crystal	case	theory	isotropic ¹⁴N hyperfine coupling a [MHz]	axial ¹⁴N hyperfine coupling b (A∥ = a + 2b) [MHz]	quadrupole coupling eQVzz/h of ¹⁴N [MHz]	net spin on the atom (in its Voronoi cell) [electrons]
wurtzite AlN	Cr on the Al site, charge -1, spin 2, about C3v symmetry, nucleus: N with 4 Al at 1.87 to 1.90 Å, 4.8 Å from the atom with the most spin, mean of 6 alike	PBEsol on HSE06 geometries	0.62	0.09	-0.30	0.005